{"compound": "SrAu2Al2", "space_group": "I4/mmm", "method": "r2SCAN meta-GGA", "free-carrier plasma energy without interband screening [eV]": 6.24, "unscreened plasma energy (minimum over polarisation directions) [eV]": 5.93, "lowest bulk plasmon energy [eV]": 9.56, "plasmonic quality factor −ε_1/ε_2 at 633 nm": 1.4, "α_s (opaque sample) [%]": 24, "fraction of daylight transmitted by a 10-nm-thick film [%]": 35}
{"compound": "Y2RhGa6", "space_group": "P-3m1", "method": "r2SCAN meta-GGA", "free-carrier plasma energy without interband screening [eV]": 4.17, "unscreened plasma energy (minimum over polarisation directions) [eV]": 4.03, "lowest bulk plasmon energy [eV]": 14.58, "plasmonic quality factor −ε_1/ε_2 at 633 nm": 0.14, "α_s (opaque sample) [%]": 39, "fraction of daylight transmitted by a 10-nm-thick film [%]": 21}
{"compound": "Ce2Ni7P4", "space_group": "Pmn21", "method": "r2SCAN meta-GGA", "free-carrier plasma energy without interband screening [eV]": 1.30, "unscreened plasma energy (minimum over polarisation directions) [eV]": 0.99, "lowest bulk plasmon energy [eV]": 17.61, "α_s (opaque sample) [%]": 47, "fraction of daylight transmitted by a 10-nm-thick film [%]": 29, "hyperbolic bandwidth [eV]": 0.00}
{"compound": "ScCu9Sn2", "space_group": "R-3m", "method": "r2SCAN meta-GGA", "free-carrier plasma energy without interband screening [eV]": 4.23, "unscreened plasma energy (minimum over polarisation directions) [eV]": 4.15, "lowest bulk plasmon energy [eV]": 13.58, "plasmonic quality factor −ε_1/ε_2 at 633 nm": 0.63, "α_s (opaque sample) [%]": 29, "fraction of daylight transmitted by a 10-nm-thick film [%]": 23}
{"compound": "Zn2In2F7", "space_group": "C2/m", "method": "r2SCAN meta-GGA", "free-carrier plasma energy without interband screening [eV]": 2.16, "unscreened plasma energy (minimum over polarisation directions) [eV]": 0.63, "lowest bulk plasmon energy [eV]": 1.80, "onset of interband transitions [eV]": 2.74, "width Δ(ħω) of the transparency band above the plasmon [eV]": 0.94, "α_s (opaque sample) [%]": 77}
{"compound": "Rh5CuZn6", "space_group": "Immm", "method": "r2SCAN meta-GGA", "free-carrier plasma energy without interband screening [eV]": 5.23, "unscreened plasma energy (minimum over polarisation directions) [eV]": 4.82, "lowest bulk plasmon energy [eV]": 13.61, "plasmonic quality factor −ε_1/ε_2 at 633 nm": 0.17, "α_s (opaque sample) [%]": 39, "fraction of daylight transmitted by a 10-nm-thick film [%]": 25}
{"compound": "SrNiIn", "space_group": "Pnma", "method": "r2SCAN meta-GGA", "free-carrier plasma energy without interband screening [eV]": 3.37, "unscreened plasma energy (minimum over polarisation directions) [eV]": 2.56, "lowest bulk plasmon energy [eV]": 11.57, "plasmonic quality factor −ε_1/ε_2 at 633 nm": 0.16, "α_s (opaque sample) [%]": 40, "fraction of daylight transmitted by a 10-nm-thick film [%]": 29}
{"compound": "PtCuAuIn", "space_group": "I-4m2", "method": "r2SCAN meta-GGA", "free-carrier plasma energy without interband screening [eV]": 7.26, "unscreened plasma energy (minimum over polarisation directions) [eV]": 6.43, "plasmonic quality factor −ε_1/ε_2 at 633 nm": 0.49, "α_s (opaque sample) [%]": 32, "fraction of daylight transmitted by a 10-nm-thick film [%]": 35, "hyperbolic bandwidth [eV]": 0.00}